With DFT (PBEsol), we obtain for the band of the Mo-O stretch of O bonded to Mo and Si (mixed with the Si-O stretch of O bonded to Mo and Si; one mode per cell) at the reacting site after the step O-MoCl4* + AlMe3 → O-MoMeCl3* + AlMe2Cl (earlier: MoCl5 binds at O-H and loses Cl as HCl) on (101)-oriented alpha-cristobalite SiO2 with 4.9 Q3 Si-OH surface sites per nm² (1.6 nm² cell) (remark: such values missed their lab check in r2SCAN+rVV10; the product may have lower forms) a ν̃_harm of 972 1/cm.